Within r²SCAN, orthorhombic K₃O₄V (No. 31) is found to have a density-of-states mass of the electrons of 1.90 mₑ, an electron mass in the lightest direction of 1.99 mₑ, an electron mass in the heaviest direction of 3.08 mₑ, an electrons' distance to the next band at their edge of 0.20 eV, a density-of-states mass of the holes of 19.23 mₑ and a hole mass in the lightest direction of 12.31 mₑ.

Within r²SCAN, RbTeO3 (Fm-3m) is found to have a density-of-states mass of the electrons of 0.53 mₑ, an electron mass in the lightest direction of 0.21 mₑ, an electron mass in the heaviest direction of 0.21 mₑ, a density-of-states mass of the holes of 3.58 mₑ, a hole mass in the lightest direction of 0.55 mₑ and a hole mass in the heaviest direction of 0.55 mₑ.

BiI2Cl (C2/m) was studied in r2SCAN+D4, where its density-of-states mass of the electrons equals 1.41 mₑ, its electrons' least distance to the next band, among the states near their edge equals 0.46 eV, its electron mass in the lightest direction equals 0.15 mₑ, its electron mass in the heaviest direction equals 5.17 mₑ, its electrons' distance to the next band at their edge equals 1.17 eV and its density-of-states mass of the holes equals 4.47 mₑ.

Within r2SCAN+rVV10, α-MnS is found to have a density-of-states mass of the electrons of 4.27 mₑ, an electron mass in the lightest direction of 1.51 mₑ, an electron mass in the heaviest direction of 1.51 mₑ, an electrons' distance to the next band at their edge of 0.90 eV, a density-of-states mass of the holes of 0.87 mₑ and a hole mass in the lightest direction of 0.43 mₑ.

Within r²SCAN, trigonal Mg₂P₂Sr (No. 164) is found to have a density-of-states mass of the electrons of 1.40 mₑ, an electron mass in the lightest direction of 0.30 mₑ, an electron mass in the heaviest direction of 1.77 mₑ, an electrons' distance to the next band at their edge of 2.43 eV, a density-of-states mass of the holes of 1.77 mₑ and a hole mass in the lightest direction of 0.68 mₑ.

Within r²SCAN, tetragonal BaCdGeS₄ (No. 82) is found to have a density-of-states mass of the electrons of 0.54 mₑ, an electron mass in the lightest direction of 0.45 mₑ, an electron mass in the heaviest direction of 0.62 mₑ, an electrons' distance to the next band at their edge of 1.85 eV, a density-of-states mass of the holes of 1.01 mₑ and a hole mass in the lightest direction of 0.97 mₑ.

trigonal HgI₂ (No. 164) was studied in r2SCAN+D4, where its density-of-states mass of the electrons equals 1.86 mₑ, its electrons' least distance to the next band, among the states near their edge equals 3.61 eV, its electron mass in the lightest direction equals 0.45 mₑ, its electron mass in the heaviest direction equals 0.83 mₑ, its electrons' distance to the next band at their edge equals 3.85 eV and its density-of-states mass of the holes equals 3.57 mₑ. When HgI2 (phase not stated) is measured, the electron mass is 0.39 m_e (along c, polaron mass, at 5 K or lower, cyclotron resonance).

Within r²SCAN, CaAgVO4 (Cmcm) is found to have a density-of-states mass of the electrons of 2.33 mₑ, an electron mass in the lightest direction of 1.20 mₑ, an electron mass in the heaviest direction of 2.47 mₑ, an electrons' distance to the next band at their edge of 0.42 eV, a density-of-states mass of the holes of 3.56 mₑ and a hole mass in the lightest direction of 1.28 mₑ.